DFT results

UB₂O₆ (uranyl metaborate) (C2/c), two-dimensional crystal, 1 layer thick by r²SCAN+D3(BJ) → cleavage energy E_cl 0.37 J/m²